{"compound": "Pnma Rb2ZnCl4(011) on Aea2 Si2CN4(100), fit 2", "method": "r2SCAN+rVV10", "ideal work of separation [J/m²]": 0.719, "shortest film–substrate distance [Å]": 1.91, "interfacial dipole [eV]": -1.66}
{"compound": "hexagonal WC(101̄0) on top of cubic Co₂MnSi(111)", "method": "r2SCAN+rVV10", "ideal work of separation [J/m²]": 4.98, "shortest film–substrate distance [Å]": 1.83, "CPD [eV]": 1.63}
{"compound": "tetragonal Ba₂PbO₄(110) on a tetragonal SnO₂(101) substrate", "method": "r2SCAN+rVV10 with HSE06 band edges", "valence band discontinuity ΔEv (positive if higher in Ba₂PbO₄) [eV]": 0.320, "conduction band discontinuity ΔEc (positive if higher in Ba₂PbO₄) [eV]": -0.123}
{"compound": "hexagonal Nb₃AlC₂", "space_group": "P6₃/mmc, #194", "method": "r2SCAN", "magnetic moment [μB/atom]": 0.0}
{"compound": "P4/nmm TaMoN(001) on Pnma PtSi(100)", "method": "r2SCAN+rVV10", "ideal work of separation [J/m²]": 2.28, "shortest film–substrate distance [Å]": 1.87, "CPD [eV]": -2.43}
{"compound": "hexagonal MgTe(101̄0) on top of rhombohedral CaPdF₆(123̄2)", "method": "r2SCAN+rVV10", "ideal work of separation [J/m²]": 2.42, "shortest film–substrate distance [Å]": 1.85, "interfacial dipole [eV]": -1.61}
{"compound": "F-43m ZnTe(100) on I-42m Cu2HgSiTe4(001)", "method": "r2SCAN+rVV10", "ideal work of separation [J/m²]": 0.908, "shortest film–substrate distance [Å]": 2.55, "interfacial dipole [eV]": 0.649}
{"compound": "CdBr2 on PbBi2Te4", "method": "r2SCAN+rVV10 with HSE06 band edges", "remark": "this method failed a lab check: barrier for holes", "valence band discontinuity ΔEv (positive if higher in PbBi₂Te₄) [eV]": 2.33}
{"compound": "tetragonal K₂MgH₄(001) on a monoclinic Al₂O₃(100) substrate", "method": "r2SCAN+rVV10 with HSE06 band edges", "valence band discontinuity ΔEv (positive if higher in K₂MgH₄) [eV]": 1.35, "conduction band discontinuity ΔEc (positive if higher in K₂MgH₄) [eV]": -0.686}
{"compound": "cubic YMg(100) on top of monoclinic Ba₂Bi₂O₅(100)", "method": "r2SCAN+rVV10", "remark": "this method failed a lab check: work of separation", "ideal work of separation [J/m²]": 3.30}
{"compound": "bilayer with PbO on top of ZrSeS", "method": "HSE06 with r2SCAN's spin-orbit shift", "computed band gap of ZrSeS [eV]": 1.38, "computed band gap of PbO [eV]": 3.56}
{"compound": "hexagonal NiAs(101̄0)/monoclinic Sb₂AsS₂(201̄) interface", "method": "r2SCAN+rVV10 with HSE06 band edges", "remark": "this method failed a lab check: a barrier's change between two metals on one substrate", "ΦBn [eV]": 0.601, "ΦBp [eV]": 0.00540}
{"compound": "orthorhombic WFeB", "space_group": "Pnma, #62", "system": "(112) surface plane", "method": "r2SCAN", "surface formation energy [J/m²]": 3.2}
{"compound": "cubic CdSe(110) on an antiperovskite K₃AuO(110) substrate", "method": "r2SCAN+rVV10 with HSE06 band edges", "valence band discontinuity ΔEv (positive if higher in CdSe) [eV]": -1.37, "conduction band discontinuity ΔEc (positive if higher in CdSe) [eV]": -1.38}
{"compound": "orthorhombic PtSi(100) on top of orthorhombic BaAg₂(011)", "method": "r2SCAN+rVV10", "ideal work of separation [J/m²]": 2.19, "shortest film–substrate distance [Å]": 2.51, "CPD [eV]": 2.74}
{"compound": "tetragonal Cu₂HgSiTe₄(001) on an orthorhombic InBr(110) substrate, lattice match 2", "method": "r2SCAN+rVV10 with HSE06 band edges", "valence band discontinuity ΔEv (positive if higher in Cu₂HgSiTe₄) [eV]": 0.0372, "conduction band discontinuity ΔEc (positive if higher in Cu₂HgSiTe₄) [eV]": -0.575}